Relaxed structures from a DFT study of an O vacancy near the interface of HfO2/SiO2 on Si(001) (model 2)

They can include metastable forms and reference structures, such as a clean host or a free molecule. Learned potentials proposed many of the starting structures, and made any amorphous part.

A periodic cell (H4Hf33O129Si122, charge +1, net moment 1 μB), relaxed in r2SCAN:
288
Lattice="10.8885 0 0 0 10.8885 0 -0.2638 -0.329 39.0348" pbc="T T T"
O 7.954 7.961 0.16
O 2.734 8.051 0.236
O 2.673 2.54 0.347
Si 9.022 9.15 0.543
Si 7.364 1.616 0.633
Si 6.85 6.847 0.649
Si 1.646 6.878 0.594
Si 8.985 3.419 0.717
Si 3.844 9.166 0.727
Si 1.59 1.386 0.753
Si 3.743 3.689 0.789
Si 10.773 8.004 1.73
Si 5.467 2.508 1.841
Si 8.036 5.218 1.899
Si 10.778 2.502 1.952
Si 2.685 10.695 2.049
Si 8.091 10.734 2.025
Si 2.616 5.29 2.056
Si 5.372 7.999 2.05
Si 9.464 6.617 3.195
Si 4.102 1.186 3.307
Si 1.208 3.918 3.335
Si 6.699 3.898 3.312
Si 1.219 9.313 3.26
Si 9.518 1.121 3.379
Si 4.025 6.606 3.386
Si 6.697 9.404 3.378
Si 8.098 2.529 4.65
Si 2.666 2.553 4.627
Si 8.112 7.981 4.618
Si 5.365 5.23 4.717
Si 10.763 5.289 4.671
Si 2.607 7.982 4.652
Si 10.841 10.654 4.721
Si 5.354 10.728 4.751
Si 1.326 1.171 6.011
Si 9.427 3.903 6.029
Si 1.267 6.624 6.027
Si 6.746 6.623 6.01
Si 3.961 9.339 6.041
Si 9.446 9.316 6.05
Si 6.745 1.198 6.055
Si 3.989 3.891 6.06
Si 5.38 2.548 7.412
Si 10.827 2.533 7.354
Si 2.625 5.271 7.395
Si 8.077 5.265 7.393
Si 5.353 7.969 7.366
Si 10.811 7.967 7.407
Si 2.636 10.706 7.413
Si 8.085 10.701 7.396
Si 4.019 1.172 8.744
Si 9.459 1.186 8.734
Si 1.272 3.897 8.742
Si 6.714 9.322 8.735
Si 6.73 3.924 8.781
Si 3.992 6.629 8.763
Si 9.442 6.61 8.754
Si 1.269 9.34 8.771
Si 2.662 2.547 10.076
Si 8.138 2.574 10.118
Si 10.783 5.241 10.107
Si 5.351 5.275 10.133
Si 2.639 7.997 10.145
Si 8.079 7.968 10.105
Si 5.364 10.685 10.089
Si 10.76 10.679 10.107
Si 1.266 1.177 11.369
Si 6.763 1.16 11.387
Si 4.01 3.885 11.48
Si 1.228 6.61 11.456
Si 6.731 6.627 11.492
Si 9.399 9.322 11.505
Si 4.02 9.367 11.506
Si 9.473 3.931 11.559
Si 0.022 2.513 12.814
Si 5.44 2.483 12.758
Si 2.601 5.26 12.789
Si 8.038 10.728 12.837
Si 2.586 10.762 12.766
Si 8.043 5.281 12.923
Si 10.74 7.932 12.861
Si 5.427 8.028 12.864
Si 3.965 1.246 14.097
Si 9.493 1.169 14.116
Si 4.011 6.618 14.084
Si 1.257 9.349 14.101
Si 6.719 3.8 14.239
Si 1.364 3.852 14.244
Si 6.666 9.474 14.325
Si 9.333 6.682 14.358
Si 4.958 4.894 15.319
Si 3.387 3.117 15.427
Si 10.515 4.92 15.384
Si 2.818 8.161 15.355
Si 10.65 10.529 15.448
Si 8.367 2.639 15.536
Si 4.876 10.534 15.544
Si 8.279 8.458 15.704
O 9.412 3.837 15.915
O 3.873 9.287 15.918
O 9.524 9.469 16.039
H 0.412 0.278 16.627
O 2.115 7.432 16.636
H 5.257 5.243 16.74
O 0.374 5.357 16.749
O 8.039 1.866 16.944
O 5.066 0.384 17.004
O 3.806 2.711 17
O 7.571 8.314 17.209
Si 1.159 6.496 17.508
Si 4.649 1.675 17.905
O 0.018 7.449 18.162
Si 7.603 1.449 18.444
O 6.079 2.047 18.626
O 2.052 5.647 18.573
Si 7.563 9.086 18.633
O 7.594 10.697 18.559
O 3.575 1.477 19.142
O 3.885 7.394 19.105
O 4.12 9.934 19.409
O 6.304 8.538 19.536
O 8.835 8.525 19.514
O 8.646 2.043 19.552
Si 10.354 7.911 19.586
Si 3.032 6.16 19.724
Si 4.728 8.526 19.885
Si 3.628 0.324 20.235
O 4.114 5.104 20.256
O 0.558 8.791 20.324
O 10.012 6.579 20.512
O 10.521 3.746 20.65
O 6.719 5.819 20.696
Si 9.664 2.349 20.799
O 2.236 -0.129 20.991
O 10.721 1.08 20.951
O 2.014 6.56 20.959
Si 5.39 5.097 21.247
O 4.219 8.362 21.445
O 4.598 0.697 21.46
Hf 8.225 6.771 21.536
O 5.595 3.554 21.659
Hf 1.958 8.505 21.732
Hf 0.211 5.27 21.825
O 7.006 10.517 21.834
Si 0.993 0.521 21.916
O 8.83 2.378 22.203
O 9.079 8.689 22.314
Si 5.651 0.235 22.552
O 6.778 7.945 22.586
O 9.092 5.485 22.661
Si 7.643 9.335 22.749
O 0.675 10.009 22.725
O 5.048 5.733 22.775
O 1.573 1.623 22.909
O 0.55 7.329 23.002
O -0.061 3.893 23.236
O 2.043 5.015 23.208
O 5.999 1.506 23.521
Hf 5.359 3.609 23.585
Hf 4.888 7.747 23.597
O 2.879 8.193 23.554
O 5.285 9.968 23.659
Hf 9.061 3.311 23.915
Hf 10.384 8.822 24.028
Hf 1.584 3.175 24.152
O 7.935 9.912 24.244
O 3.669 2.836 24.335
O 7.159 3.993 24.258
Hf 1.957 6.554 24.511
O 8.952 7.662 24.972
O -0.157 2.405 25.233
O 3.823 6.562 25.187
O 6.129 7.56 25.246
Hf 6.623 0.435 25.278
O 8.236 1.875 25.289
O 0.004 10.246 25.428
O 0.706 5.29 25.587
O 0.636 7.846 25.631
O 5.22 4.412 25.887
O 9.093 4.491 25.864
O 2.008 3.271 26.177
Hf 9.933 6.34 26.173
Hf 9.787 0.837 26.314
O 5.824 1.984 26.263
Hf 7.539 8.611 26.349
Hf 3.922 2.787 26.421
Hf 7.165 3.642 26.372
O 5.64 10.079 26.452
O 8.167 10.547 26.621
Hf 5.194 6.361 26.735
Hf 0.195 3.7 27.061
Hf 1.167 9.402 27.122
O 3.076 8.839 27.221
O 3.343 1.019 27.313
O 6.936 5.332 27.471
O 8.997 7.663 27.479
O 9.747 2.309 27.717
O 6.317 7.844 27.791
O 0.098 0.059 27.897
O 10.392 5.457 28.02
O 3.862 6.272 28.248
Hf 4.478 10.188 28.152
O 7.313 2.904 28.298
O 3.876 3.58 28.317
O 0.738 7.948 28.441
O 1.103 2.795 28.612
O 6.478 10.2 29.062
Hf 2.929 1.972 29.192
Hf 9.918 7.169 29.284
Hf 2.728 7.771 29.274
O 2.336 9.984 29.255
Hf 7.243 4.628 29.445
O 4.638 0.918 29.473
Hf 6.649 1.356 29.537
Hf 10.566 1.381 29.479
O 4.489 8.64 29.639
O 8.645 0.826 29.68
Hf 6.456 8.217 29.814
Hf 4.174 4.862 29.977
O 5.986 6.104 29.951
O 8.605 8.487 30.091
O 5.733 3.333 30.205
O 1.592 1.244 30.512
O 2.722 6.078 30.514
O 2.968 3.325 30.826
O 10.538 10.512 30.804
O 10.577 6.225 30.92
O 1.661 8.195 31.078
O 10.559 2.762 31.171
O 7.988 3.957 31.187
Hf 1.662 10.18 31.216
Hf 8.562 10.363 31.26
O 7 1.236 31.496
O 6.804 9.256 31.64
Hf 9.784 4.61 31.771
Hf 1.491 2.684 32.074
O 4.969 4.838 32.108
O 3.419 10.31 32.098
Hf 6.055 2.914 32.273
Hf 1.566 6.492 32.26
O 0.893 4.548 32.555
O 5.368 7.521 32.618
O 4.586 1.684 32.8
O 1.199 0.707 32.935
Si 6.224 8.814 33.104
Si 4.771 6.092 33.159
O 8.891 10.397 33.22
Si 4.213 0.172 33.275
O 9.014 5.279 33.411
O 3.192 6.314 33.352
O 0.472 7.433 33.584
O 5.42 10.074 33.729
O 6.555 3.37 34.101
O 7.445 8.462 34.112
O 1.611 2.596 34.407
Si 1.713 0.9 34.466
O 5.658 5.813 34.468
O 3.22 0.368 34.576
Si 8.584 9.56 34.585
Si 9.24 5.091 34.994
O 10.214 3.781 35.121
Si 0.006 7.591 35.115
Si 6.376 4.547 35.188
O 9.945 8.902 35.184
Si 0.848 3.539 35.588
O 9.982 6.357 35.634
O 0.801 0.357 35.66
O 1.663 4.891 35.763
O 7.845 4.9 35.766
O 7.935 10.406 35.811
O 1.338 7.524 36.067
O 5.403 4.23 36.428
Si 1.945 6.168 36.753
O 0.821 2.612 36.903
O 3.56 6.196 36.932
Si 0.277 1.082 37.034
O 9.565 1.064 37.094
Si 8.376 -0.028 37.302
Si 4.674 5.162 37.536
O 7.144 0.676 38.102
O 1.143 5.877 38.141
O 9.003 9.621 38.158
O 0.882 0.389 38.346
O 5.796 5.993 38.347
H 9.095 3.472 38.363
O 3.91 4.095 38.448
H 4.2 9.439 38.551

A periodic cell (H4Hf33O129Si122, charge -1, net moment 1 μB), relaxed in r2SCAN:
288
Lattice="10.8885 0 0 0 10.8885 0 -0.2638 -0.329 39.0348" pbc="T T T"
O 7.948 7.981 0.184
O 2.741 8.062 0.252
O 2.668 2.566 0.351
Si 1.648 6.891 0.607
Si 9.021 9.168 0.564
Si 7.36 1.626 0.65
Si 8.977 3.432 0.735
Si 6.84 6.872 0.677
Si 1.582 1.414 0.751
Si 3.743 3.707 0.807
Si 3.844 9.181 0.75
Si 10.774 8.017 1.744
Si 5.464 2.519 1.859
Si 8.027 5.233 1.915
Si 10.774 2.519 1.968
Si 8.092 10.75 2.047
Si 2.615 5.306 2.075
Si 5.368 8.02 2.083
Si 2.674 10.717 2.052
Si 9.461 6.63 3.21
Si 4.096 1.198 3.322
Si 6.694 3.91 3.331
Si 1.217 9.33 3.274
Si 9.518 1.137 3.399
Si 1.207 3.931 3.353
Si 4.021 6.621 3.411
Si 6.699 9.422 3.405
Si 2.664 2.566 4.64
Si 8.113 7.993 4.635
Si 8.096 2.544 4.664
Si 5.362 5.242 4.734
Si 10.759 5.302 4.686
Si 2.602 8 4.667
Si 10.84 10.667 4.736
Si 5.349 10.743 4.768
Si 1.327 1.185 6.026
Si 9.424 3.915 6.046
Si 1.264 6.638 6.041
Si 6.747 6.635 6.026
Si 6.743 1.214 6.07
Si 3.986 3.902 6.077
Si 9.446 9.326 6.066
Si 3.958 9.352 6.058
Si 10.826 2.546 7.362
Si 5.379 2.561 7.422
Si 2.622 5.282 7.402
Si 8.076 5.276 7.403
Si 5.351 7.979 7.374
Si 10.809 7.978 7.417
Si 2.635 10.718 7.423
Si 8.083 10.712 7.403
Si 9.458 1.196 8.74
Si 6.714 9.33 8.743
Si 4.019 1.182 8.754
Si 1.272 3.908 8.751
Si 6.731 3.933 8.792
Si 3.99 6.638 8.771
Si 9.441 6.62 8.764
Si 1.271 9.347 8.779
Si 2.664 2.559 10.074
Si 8.142 2.584 10.117
Si 5.348 5.28 10.134
Si 10.782 5.25 10.107
Si 2.642 8.007 10.143
Si 8.078 7.978 10.104
Si 5.363 10.692 10.087
Si 10.758 10.684 10.104
Si 1.267 1.185 11.36
Si 6.765 1.168 11.381
Si 4.009 3.892 11.483
Si 1.228 6.623 11.454
Si 6.73 6.634 11.49
Si 9.396 9.33 11.505
Si 4.021 9.375 11.506
Si 9.474 3.939 11.56
Si 5.441 2.489 12.745
Si 0.025 2.519 12.799
Si 2.599 5.265 12.774
Si 10.737 7.94 12.848
Si 8.036 10.734 12.825
Si 2.586 10.77 12.752
Si 8.044 5.286 12.913
Si 5.425 8.034 12.854
Si 3.969 1.249 14.085
Si 9.494 1.174 14.101
Si 4.007 6.621 14.072
Si 1.258 9.355 14.086
Si 1.376 3.847 14.228
Si 6.724 3.8 14.229
Si 9.339 6.683 14.348
Si 6.668 9.476 14.313
Si 4.959 4.897 15.301
Si 2.817 8.165 15.339
Si 3.395 3.119 15.41
Si 10.525 4.916 15.365
Si 10.648 10.532 15.428
Si 8.374 2.643 15.522
Si 4.877 10.533 15.526
Si 8.285 8.458 15.685
O 9.42 3.839 15.911
O 3.872 9.289 15.912
O 9.527 9.471 16.032
H 0.411 0.283 16.608
O 2.11 7.441 16.623
O 0.393 5.349 16.73
H 5.269 5.255 16.718
O 8.047 1.87 16.934
O 5.069 0.384 16.988
O 3.808 2.711 16.99
O 7.576 8.306 17.19
Si 1.176 6.484 17.497
Si 4.654 1.674 17.891
O 0.034 7.414 18.175
Si 7.609 1.444 18.431
O 2.091 5.633 18.544
O 7.59 10.692 18.535
O 6.086 2.045 18.611
Si 7.575 9.081 18.614
O 3.587 1.473 19.135
O 3.902 7.396 19.082
O 4.142 9.936 19.402
O 8.653 2.024 19.545
O 6.32 8.528 19.521
O 8.859 8.543 19.481
Si 10.36 7.901 19.587
Si 3.055 6.159 19.706
Si 4.743 8.523 19.874
Si 3.641 0.321 20.231
O 4.143 5.115 20.252
O 0.566 8.786 20.316
O 10.004 6.579 20.522
O 10.504 3.753 20.618
O 6.747 5.798 20.72
Si 9.66 2.353 20.802
O 2.023 6.557 20.927
O 2.242 -0.131 20.975
O 10.732 1.094 20.973
Si 5.405 5.088 21.262
O 4.229 8.351 21.428
O 4.605 0.691 21.46
Hf 8.245 6.747 21.582
O 5.595 3.544 21.671
Hf 1.968 8.494 21.724
Hf 0.227 5.25 21.826
O 7.003 10.501 21.825
Si 1.012 0.521 21.923
O 8.809 2.387 22.194
O 9.089 8.681 22.303
Si 5.653 0.218 22.556
O 6.791 7.934 22.593
O 9.129 5.469 22.7
Si 7.655 9.327 22.743
O 0.69 10.002 22.718
O 5.062 5.727 22.784
O 1.619 1.604 22.916
O 0.568 7.32 22.979
O -0.042 3.817 23.175
O 2.046 5.005 23.161
O 6.004 1.484 23.527
O 2.894 8.178 23.54
Hf 5.382 3.591 23.606
Hf 4.903 7.735 23.611
O 5.28 9.944 23.649
Hf 9.082 3.292 23.929
Hf 10.403 8.806 24.034
Hf 1.602 3.177 24.149
O 7.943 9.913 24.23
O 3.685 2.832 24.338
O 7.18 3.972 24.272
Hf 1.97 6.538 24.493
O 8.967 7.656 24.951
O -0.14 2.381 25.213
O 3.829 6.542 25.184
O 6.14 7.536 25.247
Hf 6.64 0.422 25.293
O 8.255 1.85 25.28
O 0.013 10.208 25.436
O 0.701 5.234 25.482
O 0.656 7.805 25.618
O 5.24 4.395 25.897
O 9.105 4.476 25.863
O 2.029 3.276 26.167
Hf 9.968 6.328 26.157
Hf 9.802 0.81 26.307
O 5.847 1.973 26.274
Hf 3.932 2.764 26.438
Hf 7.188 3.633 26.415
Hf 7.548 8.585 26.357
O 5.649 10.062 26.448
O 8.18 10.522 26.615
Hf 5.198 6.336 26.756
Hf 0.207 3.683 27.044
O 3.081 8.812 27.225
Hf 1.167 9.364 27.189
O 3.352 1.002 27.302
O 6.94 5.321 27.5
O 8.995 7.62 27.456
O 9.739 2.303 27.688
O 6.31 7.827 27.79
O 0.082 0.047 27.898
O 10.504 5.454 27.952
Hf 4.48 10.155 28.157
O 7.317 2.907 28.334
O 3.871 3.545 28.325
O 3.864 6.234 28.253
O 0.74 7.905 28.465
O 1.107 2.754 28.574
O 6.467 10.179 29.07
Hf 2.916 1.938 29.201
O 2.302 9.984 29.231
Hf 9.827 7.061 29.319
Hf 2.718 7.729 29.291
O 4.618 0.879 29.472
Hf 10.535 1.379 29.465
Hf 7.265 4.645 29.499
Hf 6.626 1.35 29.553
O 4.479 8.621 29.634
O 8.623 0.803 29.65
Hf 6.455 8.187 29.824
Hf 4.185 4.817 29.998
O 5.97 6.089 29.976
O 8.586 8.481 30.071
O 5.693 3.267 30.238
O 1.544 1.245 30.501
O 2.742 6.052 30.536
O 2.927 3.306 30.827
O 10.509 10.515 30.82
O -0.206 6.33 30.943
O 10.508 2.815 31.082
O 1.758 8.208 31.108
Hf 1.634 10.183 31.21
O 7.878 3.862 31.311
Hf 8.526 10.355 31.251
O 7.008 1.165 31.499
Hf 9.695 4.675 31.63
O 6.791 9.206 31.656
Hf 1.413 2.719 32.043
O 4.972 4.808 32.126
O 3.393 10.369 32.075
Hf 6.124 2.917 32.285
Hf 1.546 6.496 32.257
O 0.825 4.566 32.52
O 5.329 7.496 32.645
O 4.647 1.675 32.824
O 1.154 0.736 32.927
Si 6.193 8.785 33.117
Si 4.742 6.057 33.173
O 8.856 10.381 33.224
Si 4.208 0.187 33.264
O 9.004 5.361 33.325
O 3.166 6.248 33.376
O 0.527 7.533 33.587
O 5.373 10.04 33.729
O 6.557 3.36 34.148
O 7.412 8.453 34.141
Si 1.694 0.93 34.445
O 1.596 2.625 34.395
O 5.622 5.799 34.493
O 3.196 0.385 34.558
Si 8.556 9.555 34.591
Si 9.237 5.139 34.898
O 10.193 3.815 35.046
Si 0.021 7.632 35.103
Si 6.385 4.558 35.202
O 9.925 8.918 35.202
Si 0.813 3.57 35.552
O 10.007 6.373 35.572
O 0.791 0.392 35.654
O 7.862 4.963 35.717
O 1.635 4.913 35.766
O 7.91 10.4 35.827
O 1.331 7.548 36.093
O 5.454 4.253 36.482
Si 1.933 6.181 36.756
O 0.762 2.656 36.881
O 3.551 6.193 36.935
Si 0.255 1.116 37.02
O 9.543 1.071 37.091
Si 8.362 -0.025 37.309
Si 4.678 5.184 37.554
O 7.135 0.68 38.121
O 1.145 5.892 38.155
O 8.998 9.635 38.177
O 0.871 0.436 38.337
H 9.089 3.484 38.381
O 5.771 6.042 38.378
O 3.92 4.115 38.471
H 4.208 9.448 38.576

A periodic cell (H4Hf33O129Si122), relaxed in r2SCAN:
288
Lattice="10.8885 0 0 0 10.8885 0 -0.2638 -0.329 39.0348" pbc="T T T"
O 7.903 7.948 0.184
O 2.676 8.043 0.245
O 2.636 2.534 0.356
Si 7.306 1.602 0.646
Si 6.782 6.842 0.647
Si 1.593 6.863 0.59
Si 8.973 9.136 0.562
Si 8.931 3.412 0.713
Si 3.789 9.158 0.726
Si 1.552 1.382 0.763
Si 3.702 3.691 0.789
Si 10.73 7.994 1.737
Si 5.422 2.507 1.852
Si 10.733 2.505 1.95
Si 7.98 5.211 1.894
Si 8.051 10.73 2.042
Si 2.574 5.287 2.061
Si 5.321 8.001 2.058
Si 2.646 10.692 2.059
Si 9.415 6.609 3.194
Si 4.063 1.183 3.315
Si 1.167 3.916 3.337
Si 6.657 3.895 3.319
Si 1.179 9.308 3.264
Si 9.483 1.122 3.383
Si 3.982 6.604 3.392
Si 6.654 9.402 3.387
Si 2.629 2.555 4.63
Si 8.075 7.98 4.621
Si 8.065 2.532 4.654
Si 5.33 5.233 4.721
Si 10.725 5.291 4.672
Si 2.571 7.984 4.658
Si 10.809 10.657 4.723
Si 5.32 10.731 4.76
Si 1.296 1.172 6.015
Si 9.396 3.905 6.034
Si 1.232 6.625 6.029
Si 6.715 6.624 6.014
Si 3.93 9.341 6.046
Si 9.414 9.318 6.05
Si 6.715 1.201 6.059
Si 3.956 3.893 6.062
Si 10.802 2.539 7.357
Si 5.354 2.556 7.413
Si 2.598 5.277 7.397
Si 8.052 5.271 7.396
Si 5.328 7.975 7.371
Si 10.784 7.974 7.409
Si 2.61 10.713 7.417
Si 8.06 10.707 7.399
Si 3.997 1.179 8.746
Si 9.437 1.193 8.736
Si 1.25 3.904 8.745
Si 6.693 9.329 8.738
Si 6.708 3.93 8.783
Si 3.969 6.634 8.765
Si 9.419 6.617 8.757
Si 1.246 9.346 8.773
Si 2.646 2.559 10.079
Si 8.122 2.585 10.119
Si 5.335 5.285 10.135
Si 10.767 5.253 10.108
Si 2.623 8.006 10.146
Si 8.062 7.979 10.109
Si 5.347 10.697 10.089
Si 10.744 10.69 10.107
Si 1.253 1.187 11.368
Si 6.75 1.171 11.386
Si 3.999 3.897 11.482
Si 1.215 6.621 11.457
Si 6.718 6.637 11.495
Si 9.387 9.335 11.507
Si 4.008 9.378 11.504
Si 9.46 3.942 11.56
Si 0.015 2.529 12.812
Si 5.434 2.499 12.76
Si 2.594 5.276 12.79
Si 8.029 10.744 12.837
Si 2.58 10.777 12.764
Si 8.04 5.297 12.927
Si 10.734 7.949 12.862
Si 5.418 8.043 12.863
Si 9.486 1.188 14.112
Si 3.962 1.258 14.095
Si 4.001 6.638 14.084
Si 1.258 9.364 14.1
Si 6.717 3.815 14.241
Si 1.365 3.862 14.242
Si 6.664 9.485 14.321
Si 9.336 6.698 14.36
Si 4.957 4.918 15.313
Si 3.397 3.133 15.424
Si 10.53 4.944 15.386
Si 2.813 8.178 15.368
Si 10.651 10.551 15.438
Si 8.374 2.662 15.54
Si 4.881 10.55 15.542
Si 8.282 8.473 15.702
O 9.415 3.867 15.897
O 3.872 9.308 15.914
O 9.531 9.483 16.017
H 0.413 0.304 16.614
O 2.104 7.449 16.636
H 5.256 5.269 16.73
O 0.406 5.36 16.741
O 8.072 1.895 16.946
O 5.095 0.415 16.984
O 3.848 2.737 16.983
O 7.578 8.334 17.193
Si 1.186 6.488 17.533
Si 4.687 1.702 17.901
O 0.041 7.412 18.202
Si 7.646 1.473 18.456
O 2.12 5.628 18.547
O 7.616 10.723 18.522
O 6.117 2.073 18.613
Si 7.59 9.113 18.625
O 3.929 7.391 19.038
O 3.604 1.499 19.117
O 4.069 9.932 19.32
O 6.308 8.582 19.49
O 8.88 8.579 19.468
O 8.7 2.047 19.552
Si 10.371 7.929 19.614
Si 3.092 6.169 19.705
Si 4.729 8.55 19.823
Si 3.651 0.323 20.192
O 4.192 5.144 20.25
O 0.589 8.825 20.307
O 10.53 3.823 20.595
O 10.022 6.609 20.552
Si 9.701 2.421 20.817
O 6.813 5.764 20.764
O 2.055 6.586 20.913
O 2.276 -0.071 20.993
O -0.097 1.183 21.025
Si 5.427 5.119 21.305
O 4.709 0.647 21.351
O 4.237 8.403 21.379
O 5.576 3.562 21.69
Hf 8.295 6.705 21.654
Hf 1.996 8.536 21.719
O 7.112 10.465 21.74
Hf 0.305 5.284 21.839
Si 1.068 0.588 21.968
O 8.825 2.472 22.188
O 9.168 8.656 22.296
Si 5.754 0.177 22.447
O 6.86 7.943 22.578
Si 7.743 9.323 22.709
O 0.725 10.053 22.723
O 9.245 5.464 22.775
O 5.08 5.821 22.768
O 1.703 1.623 22.994
O 0.62 7.375 22.972
O 0.055 3.771 23.114
O 2.056 5.075 23.188
O 6.138 1.46 23.372
O 2.942 8.241 23.516
Hf 5.495 3.435 23.619
Hf 4.953 7.775 23.581
O 5.367 9.955 23.575
Hf 9.167 3.396 23.915
Hf 10.463 8.873 24.043
Hf 1.647 3.23 24.202
O 7.252 4.092 24.196
O 8.042 9.957 24.181
O 3.693 2.983 24.344
Hf 2.026 6.616 24.495
O 9.025 7.688 24.947
Hf 6.752 0.495 25.224
O 3.89 6.652 25.178
O 6.209 7.667 25.217
O 8.333 1.948 25.279
O -0.074 2.471 25.27
O 0.077 10.291 25.462
O 0.788 5.313 25.558
O 0.716 7.89 25.581
O 5.829 2.172 25.813
O 9.195 4.555 25.844
O 5.299 4.54 25.935
Hf 10.05 6.425 26.196
O 2.074 3.313 26.259
Hf 7.25 3.735 26.318
Hf 7.672 8.679 26.325
Hf 9.893 0.905 26.351
Hf 4.013 2.925 26.434
O 5.727 10.26 26.443
O 8.268 10.615 26.578
Hf 5.289 6.481 26.696
Hf 0.247 3.771 27.122
O 3.192 8.957 27.196
Hf 1.267 9.479 27.177
O 3.508 1.15 27.345
O 7.103 5.482 27.369
O 9.157 7.826 27.456
O 6.413 7.983 27.749
O 9.806 2.367 27.767
O 0.202 0.181 27.954
O 10.446 5.515 28.004
O 7.173 2.918 28.135
O 3.961 6.357 28.202
Hf 4.636 10.275 28.202
O 3.975 3.678 28.352
O 0.867 7.952 28.355
O 1.136 2.963 28.773
O 6.588 10.349 29.083
Hf 3.018 2.067 29.168
Hf 2.828 7.832 29.223
O 2.433 10.026 29.236
Hf 7.462 4.877 29.294
Hf 9.913 7.19 29.353
O 4.718 1.038 29.542
Hf 6.715 1.542 29.645
Hf 10.607 1.534 29.588
O 4.621 8.692 29.605
Hf 6.645 8.248 29.776
Hf 4.35 5.017 29.933
O 6.048 6.231 29.923
O 8.669 0.991 29.963
O 8.771 8.643 30.146
O 8.893 3.829 30.161
O 6.003 3.615 30.278
O 2.825 6.133 30.481
O 1.798 1.276 30.558
O 10.64 10.582 30.778
O 3.377 3.27 30.935
O -0.159 6.175 30.883
O 1.649 8.208 30.984
Hf 1.715 10.177 31.172
Hf 8.713 10.351 31.292
O -0.091 2.554 31.437
O 6.646 1.514 31.632
Hf 10.041 4.442 31.612
O 6.865 9.344 31.635
O 4.901 5.053 32.087
Hf 1.81 2.578 32.202
Hf 5.359 2.914 32.19
Hf 1.615 6.519 32.179
O 3.365 10.011 32.248
O 1.161 4.493 32.455
O 5.317 7.685 32.661
O 3.91 1.613 32.855
O 1.216 0.586 32.98
O 8.901 4.863 33.141
Si 6.207 8.963 33.076
Si 4.728 6.258 33.176
O 8.969 10.401 33.268
Si 4.004 0.038 33.384
O 3.158 6.474 33.42
O 0.385 7.385 33.474
O 5.441 10.258 33.716
O 5.996 3.311 33.997
O 7.377 8.549 34.122
Si 1.616 0.749 34.532
O 1.634 2.458 34.499
O 5.631 5.885 34.463
Si 8.573 9.559 34.599
O 3.08 0.105 34.749
Si 9.134 4.837 34.738
O 10.199 3.623 35.013
Si -0.133 7.446 34.986
Si 6.187 4.488 35.071
O 9.853 8.77 35.203
O 9.798 6.179 35.323
O 7.745 4.586 35.506
Si 0.799 3.431 35.584
O 0.614 0.303 35.703
O 1.598 4.789 35.784
O 7.954 10.43 35.83
O 1.144 7.375 36.015
O 5.319 4.271 36.413
Si 1.836 6.095 36.731
O 0.732 2.575 36.948
O 3.449 6.191 36.934
Si 0.182 1.054 37.086
O 9.478 1.087 37.242
Si 8.313 -0.039 37.339
Si 4.596 5.186 37.52
O 7.052 0.63 38.132
O 1.072 5.844 38.155
O 8.943 9.601 38.181
O 5.71 6.028 38.345
O 0.841 0.357 38.377
H 9.036 3.486 38.366
O 3.873 4.106 38.46
H 4.146 9.427 38.551
